| formula | case | theory | remark | result |
|---|---|---|---|---|
| gas-phase reaction SnI4 → SnI3 + I | - | a collision-limit estimate on ωB97M-V//PBE0-D3(BJ) | not checked against measurements | upper bound on log10(k∞/s⁻¹) at 200 °C -5.4; upper bound on log10(k∞/s⁻¹) at 300 °C -1.4; upper bound on log10(k∞/s⁻¹) at 400 °C 1.5 |
| wurtzite Al0.75Sc0.25N with La on 2.08% of the cation sites | stress-free, one quasi-random Al35Sc12LaN48 cell, lowest unconstrained path found for polarization reversal in 48 formula units | HSE06 on r²SCAN+rVV10 geometries | not checked against measurements | ΔEsw (switching barrier) 77.6 meV per formula unit |
| intermediate of the gas-phase oxidative addition Ru(chd)(CO)2 + HCl → RuH(chd)Cl(CO)2 | singlet, with both the old and the new bonds; chd: 1,3-cyclohexadiene | r²SCAN-D4//ωB97X-D3(BJ) | not checked against measurements | relative enthalpy ΔH at 298 K (isolated reactants taken as zero) -36.8 kJ mol⁻¹ |
| InGaZnO4 (amorphous, quench rate = 3 K/ps) | Ga atom (bonded to 5 O; 3.92 Å from the defect) (the lower in coupling of 2 such) at interstitial H (charge -1; as H on metal; nearest metals Ga at 1.7 Å, Zn at 1.9 Å, Ga at 2.4 Å, Ga at 2.6 Å and Ga at 3.2 Å) | DFT-r2SCAN | such values missed their lab check; a learned potential made the glass; usually not the lowest form at this charge | ⁷¹Ga quadrupolar coupling constant C_Q -22.5 MHz; quadrupolar asymmetry parameter ηQ 0.55 |